DFT results

* a free-standing (111) film of 3 cation layers cut from polar orthorhombic (Pca21) Hf0.5Zr0.5O2, polar axis c, Hf and Zr in alternate planes, in-plane lattice relaxed, with areas as cut, bare: r2SCAN+rVV10 (remark: not checked against measurements; includes the effect of the field from its faces' net charge) excess energy per surface area (mean of both faces, relative to the crystal) 1.520 J/m², energy relative to the bulk monoclinic (P21/c) phase 756.1 meV per cation
* freestanding (001)-oriented ZrO2 thin film 6 cation layers thick, cut from the ferroelectric orthorhombic Pca2_1 phase, polar axis [001], 2 H2O added to each side of the 27 Å² surface cell, positive and negative refer to the as-cut polarization: LDA on r2SCAN+rVV10 geometries (remark: not checked against measurements; the film left that phase as it relaxed, and what it became depends on the search) excess energy per surface area (mean of both faces, relative to the crystal and free H2O at 0 K) -0.598 J/m², energy relative to the bulk monoclinic (P21/c) phase and free H2O at 0 K -125.8 meV per cation
* freestanding (011)-oriented HfO2 thin film 8 cation layers thick, cut from the ferroelectric orthorhombic Pca2_1 phase, polar axis ∥ c, 3 O_ads (peroxide)/37 Å² on each face: r2SCAN on r2SCAN+rVV10 geometries (remark: not checked against measurements; includes the effect of the field from its faces' net charge) excess energy per surface area (mean of both faces, relative to the crystal and free O2 at 0 K) 2.508 J/m², energy relative to the bulk monoclinic (P21/c) phase and free O2 at 0 K 788.4 meV per cation
* 2-cation-layer free-standing (0001) slab of hexagonal wurtzite AlN (P63mc), 2×2 cell, with 3 × (OH⁻ added on the positive face and H⁺ added on the negative face) per 33 Å² cell, faces named by its polarization as cut: HSE06 on r2SCAN+rVV10 geometries (remark: not checked against measurements; the film left that phase as it relaxed, and what it became depends on the search; the phase may yet survive in DFT) excess energy per surface area (mean of both faces, relative to the crystal and free H2O at 0 K) -0.142 J/m², energy relative to the bulk wurtzite (P63mc) phase and free H2O at 0 K -74.0 meV per cation